Calculated properties

Calculations on Fe4Al3GaGe4 (I4mm) with PBEsol+SOC yield an electronic density of states near the Fermi level (within about 0.4 eV) of 0.630 states/eV per atom.